Simulation summary

| Crystal | Space group | Case | Method | Remark | ΔE_f [eV] |
|---|---|---|---|---|---|
| VMo | Fd3̄m | neutral Va_Mo, 32-site supercell, μ_V at the V-rich limit | vdW-DF3-opt2 | doubtful: it includes the strain energy of another functional's geometry | 3.61 |
| dilithium peroxide (LiO) | P4₂/mnm | neutral Vac_Li, 32-site supercell, μ_Li at the Li-rich limit | r2SCAN meta-GGA | - | 4.08 |